First-principles data

Nb$_2$CO (11-20) (P-6m2, No. 187), d$_{slab}$ = 4.5 Å | DFT (PBE) | mean nearest-neighbor separation 2.131 angstrom | film thickness (nucleus to nucleus) 2.796 angstrom | minimum interatomic distance 2.074 angstrom
zinc(II) sulfide (11-20) (R3m, No. 160), d$_{slab}$ = 9.6 Å | DFT (PBE) | mean nearest-neighbor separation 2.308 angstrom | film thickness (nucleus to nucleus) 7.963 angstrom | minimum interatomic distance 2.260 angstrom